[r2SCAN meta-GGA] LiAu2ZnAl (P3m1): formation enthalpy = -0.43 eV/atom
[DFT-LDA] SnPt3S8 (C2/m) (remark: doubtful: it includes the strain energy of another functional's geometry): formation enthalpy = -0.53 eV/atom
[r²SCAN+rVV10] Ge1 Pt1 S2 Se1 (C2/m): formation enthalpy = -0.45 eV/atom
[MACE-MPA-0 (machine-learned potential)] BaMg3La2 (P4/mmm): formation enthalpy = -0.08 eV/atom
[DFT-LDA] Cd1 Hg2 S3 (P3m1): formation enthalpy = -0.56 eV/atom
[LAK] Ag1 Ir2 Sc3 (P4/mmm): formation enthalpy = -0.88 eV/atom
[r2SCAN meta-GGA] Au1 Ca1 F5 (P1̄): formation enthalpy = -2.47 eV/atom
[r2SCAN meta-GGA] B4 Mg1 Sc1 (Pmmm), 1 + 1 superlattice: formation enthalpy = -0.55 eV/atom
[HSE06 hybrid DFT] Mg1 Ta1 Zr1 (Cmme) (remark: doubtful: it includes the strain energy of another functional's geometry): formation enthalpy = 0.08 eV/atom
[r²SCAN+SOC] Al1 Nb1 Zn2 (P4/mmm): formation enthalpy = -0.33 eV/atom
[MACE-MPA-0 (machine-learned potential)] Bi2 O8 Sc1 Y1 (P2): formation enthalpy = -2.13 eV/atom
[optB86b-vdW] Mg2 O8 Os1 Ru1 (P2) (remark: doubtful: it includes the strain energy of another functional's geometry): formation enthalpy = -1.70 eV/atom